Computed values

With DFT-PBEsol, we obtain for ThGd [Pm-3m] (remark: not the ground state) a density of states within about 0.2 eV of the Fermi level of 1.929 states/eV per atom, a mean Fermi velocity of 3.171 10⁵ m/s, a spin polarisation near the Fermi level of -19.15 %, an elastic constant C11 of 10.70 GPa, an elastic constant C12 of 65.96 GPa and an elastic constant C44 of 36.17 GPa. Calculations on an isolated sheet of TaMoS4 (uniaxial ΔL/L0 = -0.5% along the in-plane direction orthogonal to a shortest lattice vector) with DFT-PBEsol yield a density of states within about 0.2 eV of the Fermi level of 0.449 states/eV per atom, an energy relative to the unstrained cell of 0.332 meV/atom and a uniaxial stress, positive in tension of -0.575 N/m. Calculations on SrTl [Pm-3m] (+2.4% biaxial strain in the (001) plane) with PW91 yield a density of states within about 0.2 eV of the Fermi level of 0.603 states/eV per atom, a mean Fermi velocity of 7.568 10⁵ m/s and a mean in-plane stress, positive in tension of 1.014 GPa. Calculations on Au3Mg2 [P-3m1] with DFT-PBE yield a density of states within about 0.2 eV of the Fermi level of 0.331 states/eV per atom. With DFT-r2SCAN, we obtain for cubic perovskite BaCrO3 [Pm-3m] (remark: not the ground state) a density of states within about 0.2 eV of the Fermi level of 0.702 states/eV per atom, a spin polarisation near the Fermi level of 100 %, a shear modulus (Hill average) of 82.25 GPa, a Young's modulus (Hill average) of 214.2 GPa, an elastic constant C11 of 230.7 GPa and an elastic constant C12 of 154.8 GPa. Calculations on LaFeGe [P-62m] (constrained to the ScFeGe lattice) with DFT-PBEsol yield a density of states within about 0.2 eV of the Fermi level of 1.226 states/eV per atom, a spin polarisation near the Fermi level of -52.17 % and a largest spin moment on one atom of 1.142 μB. With DFT-r2SCAN, we obtain for Cd3B2Ge3C2 [P-6m2] a density of states within about 0.2 eV of the Fermi level of 0.321 states/eV per atom. Calculations on HfTa2N3 [P-3m1] with DFT (LDA) yield a density of states within about 0.2 eV of the Fermi level of 0.372 states/eV per atom. With SCAN, we obtain for nickel diantimonide [Pnnm] (-1.2% equibiaxial strain in (001)) a density of states within about 0.2 eV of the Fermi level of 0.397 states/eV per atom. With revPBE, we obtain for HfNbSi2 [Pmmm] a density of states within about 0.2 eV of the Fermi level of 0.540 states/eV per atom and a mean Fermi velocity of 5.319 10⁵ m/s. With rev-vdW-DF2, we obtain for BaSrNb2O6 [P4/mmm] (at 10 GPa) a density of states within about 0.2 eV of the Fermi level of 0.239 states/eV per atom. Calculations on GeNiSi [F-43m] with DFT-PBE yield a density of states within about 0.2 eV of the Fermi level of 0.350 states/eV per atom and a mean Fermi velocity of 7.482 10⁵ m/s.